Compound & Symmetry & System & Functional & Remark & Result \\
\hline
Ti4PbSiN2 & #10 & - & HSE06 & doubtful: the cells may differ in a second way, such as a distortion that only some of them made, so their differences needn't come from the stated change & D(E) averaged from about 0.4 eV below to about 0.4 eV above E_F 0.368 states/eV per atom; ΔE_mix vs. R-3m Ti2PbN and R-3m Ti2SiN 38.49 meV atom⁻¹ \\
Ag7Cu & #65 & (100) face, 15.5 Å slab & PET-OMat-S (machine-learned potential) & - & E_surf 0.86 J m⁻² \\
Sc4ZnC2Bi & #187 & W replacing Sc (site 2 of 2), sublattice concentration 1/16 & HSE06 & doubtful: it includes the strain energy of another functional's geometry & substitution energy 1.07 eV \\
C3Se2Cl4 & #11 & neutral C vacancy (next to 2 C), 36 atoms per supercell & LDA & doubtful & calculated largest E_g near the Fermi energy 0.912 eV \\
ZrTaMo2S8 & #25 & W replacing Mo (site 1 of 2), sublattice concentration 1/4 & rev-vdW-DF2 & - & D(E) averaged from about 0.4 eV below to about 0.4 eV above E_F 0.520 states/eV per atom \\
Pb4SnS2Se3 & #8 & - & PBEsol & doubtful: it relaxed to a cell whose proportions differ from the given one's by over 8%; without LO-TO splitting & top zone-centre optical mode 218 1/cm \\
TiPtSi2 & #31 & - & MS-B86bl & - & D(E) averaged from about 0.2 eV below to about 0.2 eV above E_F 0.383 states/eV per atom \\
ordered CaZn2Ge0.5Si1.5 & #115 & neutral Zn vacancy (site 1 of 3), supercell size: 30 atoms, reference: pure elements & r2SCAN+D3(BJ) & - & defect formation enthalpy ΔH_f 1.24 eV \\
Zr8C5N & #71 & - & PET-OMAD-S (machine-learned potential) & - & volume per atom 14.4 Å3/atom \\
ordered In0.2Ga0.6Al0.2P & #44 & As replacing P (site 3 of 5), x_As = 4% & TM & - & calculated largest E_g near the Fermi energy 1.418 eV; calculated HOMO-LUMO gap 1.418 eV \\
Ni3CuAl6 & #156 & - & MGGAC & - & D(E) averaged from about 0.4 eV below to about 0.4 eV above E_F 0.216 states/eV per atom \\
LaPd7 & #225 & Zr replacing La, sublattice concentration 1/4 & PBEsol & - & D(E) averaged from about 0.4 eV below to about 0.4 eV above E_F 1.026 states/eV per atom \\
HfSn2S6 & - & Bi replacing Sn in a sheet, sublattice concentration 1/8 & PBEsol & - & workfunction 6.55 eV \\
Ti2Nb3Ta2C7 & #8 & neutral Ta on the Ti site (site 2 of 2), supercell size: 42 atoms, reference: pure elements & LDA & doubtful: it includes the strain energy of another functional's geometry & defect formation enthalpy ΔH_f 0.48 eV \\
ordered Ga0.25Al0.75P0.25As0.75 & #25 & neutral As vacancy (next to 4 Al), supercell size: 32 atoms, reference: pure elements & PBEsol+D3(BJ) & doubtful: it includes the strain energy of another functional's geometry & defect formation enthalpy ΔH_f 4.17 eV \\
VCo2Ga & Fm-3m & - & OFR2 & doubtful: the average over energy may be far from the value at the Fermi level itself, and can even change the other way & DOS spin polarization near E_F 81.29 % \\
ZnAlPS & #160 & (11-20) face, 5.7 Å slab & LDA & - & ionization potential (IP) 5.84 eV \\
In2GaAs3 & #36 & (100) face, 8.2 Å slab & HSE06 & - & conduction band minimum below the vacuum level 3.67 eV \\
Ag2AlF5 & #71 & (100) face, 9.2 Å slab & HSE06 & - & E_surf 0.47 J m⁻² \\
SnPt3Se8 & #12 & - & HSE06 & - & calculated largest E_g near the Fermi energy 0.422 eV; calculated HOMO-LUMO gap 0.422 eV \\
TiNb10 & #12 & Mo replacing Nb (site 1 of 5), sublattice concentration 1/30 & r2SCAN & - & D(E) averaged from about 0.4 eV below to about 0.4 eV above E_F 1.359 states/eV per atom \\
InSnBi & #156 & (11-20) face, 5.1 Å slab & r2SCAN & doubtful & workfunction 3.77 eV \\
SnSe3 & P21/m & (100) surface, 16.8 Å film & PBEsol & - & E_surf 0.19 J m⁻² \\
ordered Sr0.75Ca0.25S & #123 & Se replacing S (next to 6 Sr), sublattice concentration 1/16 & MGGAC & - & calculated largest E_g near the Fermi energy 3.281 eV; calculated HOMO-LUMO gap 3.281 eV \\
ordered Sn0.5Ge0.5Se2 & #11 & - & r2SCAN+D3(BJ) & - & E_f -0.29 eV atom⁻¹ \\
NbSe2 & #187 & Pb replacing Nb (site 3 of 3), sublattice concentration 1/12 & r2SCAN+D3(BJ) & doubtful: it includes the strain energy of another functional's geometry & substitution energy 3.82 eV \\
Sr2Cu2SSeF2 & #99 & Mn replacing Cu, sublattice concentration 1/8 & r2SCAN & - & total spin moment m_s of the cell 4.074 μB; largest on-site spin moment 3.651 μB \\
CaAu2In & #194 & - & SevenNet-l3i5 (machine-learned potential) & - & lowest optical phonon frequency at Γ (imaginary shown as negative) 39.53 1/cm \\
Al4N2PAs & P3m1 & - & r2SCAN & - & lattice parameter a 3.524 Å; c-axis lattice parameter 11.52 Å \\
Cs2CaF4 & #139 & - & HSE06 & - & calculated direct band gap 8.232 eV \\
ordered Sc0.2In0.8N & #8 & (010) face, 3.5 Å slab & HSE06 & - & average nearest-neighbor distance 2.024 Å; z_max − z_min of the slab's atomic positions 2.553 Å; closest atom–atom distance 2.004 Å \\
HfTa3V8 & P3m1 & - & r2SCAN+D3(BJ) & - & D(E) averaged from about 0.4 eV below to about 0.4 eV above E_F 1.170 states/eV per atom \\